Calculated properties

Compound	Space group	Method	Intraband plasma frequency [eV]
Pr3InO	Pm-3m	r²SCAN+rVV10, from the optical spectrum	4.03